Calculated properties

trigonal Cs2AuMnCl6 (space group P-3m1, No. 164) by PBEsol -> density of electronic states g(E) within roughly 0.2 eV on either side of the Fermi level 0.605 states/eV per atom, spin polarisation in the vicinity of the Fermi level 58.20 %, highest spin moment of any atom 4.244 μ_B
tetragonal Sr2TiRuO6 (space group P4/mmm, No. 123) by LDA -> density of electronic states g(E) within roughly 0.2 eV on either side of the Fermi level 0.392 states/eV per atom, spin polarisation in the vicinity of the Fermi level 16.01 %, highest spin moment of any atom 0.381 μ_B